Computed values

With DFT-r2SCAN, we obtain for NiPuC2 (211) (#38) a surface energy γ of 1.56 J/m2.
Calculations on Ge4Te3S (10-2) (#13) with r2SCAN+rVV10 yield a surface energy γ of 0.38 J/m2.
Calculations on the (151) surface of HfGaGe (Cmcm) with r2SCAN+rVV10 yield a surface energy γ of 1.55 J/m2.
With DFT-r2SCAN, we obtain for GaNi2Ti2 (212) (#136) (ISPIN = 1) a surface energy γ of 2.04 J/m2.
With DFT-r2SCAN, we obtain for GaZn3Sr3 (20-1) (#12) a surface energy γ of 0.43 J/m2.
With DFT-r2SCAN, we obtain for VIn3O6 (11-20) (#148) a surface energy γ of 0.99 J/m2.
With DFT-r2SCAN, we obtain for β-manganese monoboride (210) a surface energy γ of 2.48 J/m2.
With DFT-r2SCAN, we obtain for Ti4SiN3 (10-12) (#194) a surface energy γ of 1.95 J/m2.
With DFT-r2SCAN, we obtain for boron carbide (201) (#8) (remark: may be polar) a surface energy γ of 3.62 J/m2.
Calculations on strontium zirconium selenide (101) (#62) with r2SCAN+rVV10 yield a surface energy γ of 0.45 J/m2.
With DFT-r2SCAN, we obtain for Ga16Ge8TeS7 (100) (#82) a surface energy γ of 0.64 J/m2.
Calculations on the (101) surface of NiRhP (P4/nmm) (no spin) with DFT-r2SCAN yield a surface energy γ of 1.82 J/m2.